Simulation summary

## HgCd4SSe4 (Imm2, no. 44)
DFT (PBEsol) results
remark: doubtful: the gap is so narrow that the bands may be inverted
harmonic mean of the directional hole effective masses: 0.091 m0

## BaPtAl3 (I4mm, no. 107)
MACE-MPA-0 (machine-learned potential) results
Hill shear modulus: 33.17 GPa
isotropic Young's modulus in the Voigt–Reuss–Hill (VRH) scheme: 85.18 GPa
elastic stiffness coefficient c11: 102.5 GPa
elastic stiffness coefficient c12: 38.46 GPa
elastic stiffness coefficient c13: 52.19 GPa
elastic stiffness coefficient c33: 101.9 GPa

## Cd3Sc3Bi3SeS2 (Cm, no. 8)
hybrid DFT (HSE06) results
average Bi-site bond length (4 nearest neighbors): 2.843 Å

## CsAcF4 (P4/mmm, no. 123), uniaxial [001] strain of +3%
DFT (r2SCAN) results
calculated energy gap: 6.5 eV

## MnFeSn2 (Fm-3m)
DFT (PBEsol) results
ΘD (elastic): 149.0 K

## HfTiZn (P4/nmm, no. 129)
hybrid DFT (HSE06) results
frequency of the lowest Γ-point optical mode (negative values denote imaginary frequencies): 96.41 cm⁻¹

## SrCuP (F-43m, no. 216)
TASK results
harmonic mean of the directional hole effective masses: 0.464 m0

## TaCo2Ni (P4/mmm, no. 123)
r2SCAN-L results
calculated energy gap: 0.0 eV

## Mg4HgO5 (I4/m, no. 87)
hybrid DFT (HSE06) results
remark: doubtful
harmonic mean of the directional hole effective masses: 1.659 m0

## CaMgPd2Al2 (P-3m1)
PET-OMAD-S (machine-learned potential) results
cell volume per atom: 19 Å³/atom

## GaAl4As4Bi (I-4m2, no. 119)
GW (G0W0 from HSE06) results
calculated energy gap: 1.4 eV

## BaPdTe (F-43m), on the lattice of CaPdTe
DFT (r2SCAN) results
remark: without LO-TO splitting
highest Γ-point phonon frequency: 170 cm⁻¹